Calculated properties

Crystal & Case & Functional & Remark & net GPC (Ir, 100 °C) [atoms/nm²] \\
\hline
thermal ALD of Ir on Ir(100) using Ir(CH$_2$CHCH$_2$)$_3$ and H$_2$ & doses: 10 Pa for 2 s then 100 Pa for 10 s, with 5 s purges & a mean-field microkinetic model on r2SCAN+rVV10//rev-vdW-DF2 (worse than guessing on published processes) & this model missed its lab check; the model has no sink for the precursor's carbon, so any that stays limits growth; no growth of Ir; that may be false, as this functional puts deposition too far uphill & 0.032 \\